Simulation summary

[DFT-PBEsol] MgMoN2 (P6_3/mmc), [0001], [11-20] shear strain component = +4.5%: lowest zone-centre optic mode frequency (negative when imaginary) = 118.7 1/cm, average high-frequency dielectric constant = 11.50, orientationally averaged refractive index in the long-wavelength limit = 3.391
[rVV10] ordered SiS0.5Te1.5 (Cm): mean atomic volume = 32.9 Å³ per atom
[DFT (LDA)] Ga7AlN5As3 (P3m1): D(E) averaged from about 0.4 eV below to about 0.4 eV above E_F = 0.100 states/eV per atom
[DFT-PBEsol] NaBaSeF (P4/nmm): stiffness matrix element C13 = 29.36 GPa, stiffness matrix element C33 = 53.30 GPa, stiffness matrix element C44 = 24.89 GPa, Poisson's ratio from the Hill-averaged bulk and shear moduli = 0.275, longitudinal wave speed c_L in a polycrystal = 3.873 km/s, transverse acoustic velocity v_T in polycrystalline form = 2.159 km/s
[SevenNet-0 (machine-learned potential)] Ag3VS2Se2 (Cmm2): ΔE_f = -0.39 eV atom⁻¹
[DFT (LDA)] RbMgTlF4 (I4mm): mean atomic volume = 15.1 Å³ per atom
[DFT-HSE06] CsKRb2Mg4Bi4 (I4mm): ΔE_f = -0.57 eV atom⁻¹
[AM05] In4Cu4BiSb3 (P-43m): calculated bandgap energy = 0.00 eV
[DFT-r2SCAN] Al2BAs3 (P3m1), pressure: 3 GPa: unit-cell edge length a = 3.767 Å, lattice constant c = 9.400 Å, mass density = 4.162 g cm⁻³, avg. NN distance r_NN = 2.248 Å, shortest Al nearest-neighbour distance = 2.364 Å, first-shell Al bond distance (max.) = 2.434 Å
[DFT-HSE06] SiGe2P4 (Fd-3m): bulk elastic modulus = 101 GPa
[DFT-PBEsol] Na4Br3F (Pm-3m) (remark: doubtful: the cell and its end members may not have kept one structure): energy relative to the composition-weighted average of NaF and NaBr in their Fm-3m forms = 125.0 meV/atom
[PET-OMAD-S (machine-learned potential)] KHg2InSe4 (I222), [100], [010] shear strain component = +3%: strain energy = 1.003 meV/atom, shearing stress = 0.367 GPa